First-principles data

- Cr1 Ga1 Se3 [P2₁/m], magnetic ordering: ferromagnetic: DFT-HSE06 magnetic moment per atom 0.6 Bohr magnetons per atom
- Cr1 Ni6 Pd1 [P4/mmm]: DFT-PBEsol magnetic moment per atom 0.0 Bohr magnetons per atom
- As3 Ir4 Lu2 Mn1 [P4̄m2]: DFT-PBEsol (remark: not the ground state) magnetic moment per atom 0.2 Bohr magnetons per atom
- Co8 Ta2 Ti1 W1 [P4̄m2], P = 2 GPa: DFT (LDA) magnetic moment per atom 0.1 Bohr magnetons per atom
- Mn3PtPd2 [P4/mmm]: OFR2 (remark: not the ground state) magnetic moment per atom 2.2 Bohr magnetons per atom
- C1 Gd2 N2 O2 [P3̄m1]: DSH magnetic moment per atom 2.0 Bohr magnetons per atom
- AlB2-type plutonium diboride: DFT-PBEsol (remark: not the ground state) magnetic moment per atom 1.3 Bohr magnetons per atom
- TiCl3, sheet, +4% uniaxial strain along a shortest lattice vector: WC magnetic moment per atom 0.2 Bohr magnetons per atom
- UNiSn2 [P4/nmm]: AM05 (remark: not the ground state) magnetic moment per atom 0.3 Bohr magnetons per atom
- Cd₂NiC₁₀N₄O₈H₁₄Cl₄ [P1̄]: DFT (LDA) magnetic moment per atom 0.0 Bohr magnetons per atom
- Hg2 Mn4 Se1 Te5 [Cm]: DFT-r2SCAN magnetic moment per atom 1.7 Bohr magnetons per atom
- Cu1 Eu1 F1 Te1 [P4/nmm]: DFT-r2SCAN magnetic moment per atom 1.8 Bohr magnetons per atom
- Ba2 Cr1 O6 U1 [Fm3̄m]: DFT-HSE06 magnetic moment per atom 0.4 Bohr magnetons per atom
- Fe2 Li2 O5 Se2 Sr3 [I4/mmm]: r²SCAN+SOC magnetic moment per atom 0.7 Bohr magnetons per atom
- Mn2Au10AlIn [I4/mmm], spins ferromagnetic: DFT-r2SCAN magnetic moment per atom 0.7 Bohr magnetons per atom
- Cr1 F6 K1 [R3̄], ferromagnetic alignment: DFT-HSE06 magnetic moment per atom 0.1 Bohr magnetons per atom